Computed values

When FeMnCuO₄ in P4₁22 is calculated with r2SCAN+U, the calculated VBM–CBM gap is 0.5 eV.

We ran r2SCAN+rVV10 on Rb2RaO2 in P21/c and found that its calculated VBM–CBM gap is 1.6 eV.